DFT results

At the HSE06, on the structure from r²SCAN+rVV10 level, tetragonal LiAlTe2 (I-42d) shows an electronic permittivity in HSE06 of 5.55.
At the PBEsol level, ilmenite-type ZnGeO3 shows a volume of 10 Å³/atom.
At the r2SCAN level, KLaTiNbO6 (F-43m) shows a density of 5.53 g/cm³, an energy above competing phases of 40 meV/atom, a cohesive energy of 6.45 eV/atom and a states at Fermi level of 0.22 per eV per atom.
At the an optimally tuned hybrid (PBE-based) level, tetragonal Zn4O3S (I-42m) shows a tuned share of exact exchange at short range of 33.7 % and a spread of the Wannier function that it's tuned on of 1.83 Å².
At the r2SCAN level, Y12Cu5Sn (Immm) shows a density of 5.34 g/cm³, an energy above competing phases of 18 meV/atom, a cohesive energy of 4.26 eV/atom and a states at Fermi level of 0.79 per eV per atom.
At the r2SCAN level, Ca2NdTaO6 (P21) (temperature: 300) shows a lattice thermal conductivity along c at 300 K by the Boltzmann equation in r2SCAN of 2.16 W/(m K).
According to r2SCAN, tetragonal ordered ZnSe0.25S0.75 (I-42m) has a bulk modulus of 75 GPa.
At the r2SCAN level, Ti3Bi2 (P4/nmm) shows a spin polarisation of the current, negative for the minority spin of 0.00 %, a lowest plasma frequency of any direction of 0.52 eV, a highest plasma frequency of any direction of 2.63 eV, a resistivity times mean free path of 36.6 10⁻¹⁶ Ω m², a resistivity times mean free path, along the best axis of 25.2 10⁻¹⁶ Ω m² and a resistivity times mean free path, along the worst axis of 388.4 10⁻¹⁶ Ω m².
At the HSE06 level, orthorhombic TiGeTe4 (Cmc21) shows a calculated least direct gap of 0.75 eV.
Experimentally, In2Ge2O7 (C2/m) has a band gap of 4.43 eV. According to HSE06, thortveitite-type In2Ge2O7 (C2/m) has a calculated band gap of 3.9 eV.
According to r²SCAN+DMFT at 1000 K with no U on the anions, rhombohedral MgRuF6 (R-3) (double counting: following, bands: r2scan, kelvin: 1000, wavelength: 633) has a reflectance at 633 nm by DMFT of 6 %, an absorption coefficient at 633 nm by DMFT of 0.2 per μm, a photon energy at which an insulator's absorption reaches 5 per μm by DMFT of 4.0 eV and a solar absorptance of an insulator's 200 nm film by DMFT of 9.1 %.
According to DEVSIM, from AMSET on HSE06's bands, ScSb3S6 (R-3) (remark: with a gap too narrow to bar tunnelling) has an on-current of the n-type transistor of 66.8 μA/μm.